fluorine interstitial (F_i) in amorphous In-Zn oxide with In:Zn = 1:1 (at a site where it rests at charge -1 as a fluoride ion, with F bonded to Zn at 2.04 Å, Zn at 2.09 Å, In at 2.16 Å, Fermi level at the conduction band minimum, against ½F2) was studied in DD-PBE0 (remark: a learned potential made the glass; not checked against measurements; one site in one model; includes a lasting rearrangement of the glass), where its energy required to form the defect in charge state -1 equals -3.27 eV.

a freestanding (111)-oriented monoclinic ZrO2 (P21/c) thin film with a thickness of 5 cation layers (with 5 H2O taken up on each face per 49 Å² cell) was studied in PBEsol on r²SCAN+rVV10 geometries (remark: the same calculation in r2SCAN+rVV10 missed its lab check), where its surface energy (mean of both faces, relative to the crystal and free H2O at 0 K) equals -0.5 J m⁻² and its integral adsorption energy per H2O, starting from the uncovered film (negative for exothermic uptake) equals -1.117 eV.

Within PBEsol + Boltzmann transport with a constant relaxation time, LaPd2Al3 (P6/mmm) (r2SCAN structure) (remark: the same calculation in r2SCAN missed its lab check on Hall coefficients for a constant mean free path) is found to have an ordinary low-field Hall coefficient RH for B ∥ a at 295 K (negative for electrons) of -0.048 ×10⁻¹⁰ m³/C, a normal Hall coefficient at 295 K in a weak magnetic field parallel to c (negative for n-type conduction) of 1.49 ×10⁻¹⁰ m³/C and an ordinary Hall coefficient R0 in the weak-field limit at 295 K, averaged over directions (negative for electron-like carriers) of 0.463 ×10⁻¹⁰ m³/C.

Within ωB97X-D3(BJ), the vapor-phase conversion of VOCl3 and Al(CH3)3 into VO(CH3)Cl2 and Al(CH3)2Cl by exchange of ligands is found to have a Δ‡S at 298 K and 1 bar (singlet PES, referenced to separated reactants) of -194.5 J/(mol K) and a zero-point vibrational energy contribution to the enthalpy of activation from separated reactants along the singlet path of 10.4 kJ/mol.

The ligand transfer F* + SiCl3(CH3) → Cl* + SiFCl2(CH3), which hands Cl to a top Al atom (originally bonded to 3 O and 3 F) on fluorinated alpha-Al2O3(0001), 15.3 F/nm² (1.37 nm² cell) was studied in ωB97M-V//r²SCAN+rVV10 (remark: not checked against measurements; a surface atom is also pulled from its site), where its E(adsorbed products) − E(separated reactants) equals 1.59 eV.

Within r²SCAN ΔSCF, an O atom (neighbours Ga at 1.87 Å (which has 4 O), Zn at 1.95 Å (3 O), Zn at 2.05 Å (4 O), In at 2.38 Å (6 O); 3.64 Å from the defect) at an O vacancy holding one H (charge -1; as H on metal; the missing O was bonded to 1 Ga and 2 Zn; nearest metals Ga at 1.8 Å, Zn at 2.1 Å, Zn at 2.6 Å, In at 2.9 Å and Ga at 3.1 Å) in amorphous InGaZnO4 of low density (5.53 g/cm³) (remark: not checked against measurements; a learned potential made the glass; the structure isn't a minimum in HSE06; it may ionize in a larger cell; metals trap two of the electrons, and in HSE06 such forms are almost never as stable as charge +1; includes a lasting rearrangement of the glass; without the cell's charged background, about 0.2 eV higher per unit of positive charge) is found to have an O 1s binding energy relative to the average for oxygen in the defect-free film of 0.43 eV.

Within HSE06 hybrid DFT, the point defect P_i in Ge (in the lowest form on its migration path) (remark: a rival form or path lies close; the same calculation in r2SCAN missed its lab check) is found to have a charge-state +1 relaxation volume, Fermi level pinned to the valence band edge of 25.7 Å3 and a V_rel (q = +1, EF = CBM) of 33.8 Å3.

Within r2SCAN meta-GGA, a Mg_Hf-C_O pair in baddeleyite-type HfO2 (charge -2, at a 3-fold site of O, C1 symmetry, atom: the defect's C, with 1 O and 3 Hf as neighbours) is found to have an Einstein frequency along the stiffest axis (all other atoms fixed) of 752 cm⁻¹, a second-highest vibrational wavenumber from the single-atom partial Hessian (all other atoms frozen) of 493 cm⁻¹ and a single-atom vibrational frequency in the softest direction with all other atoms frozen of 443 cm⁻¹.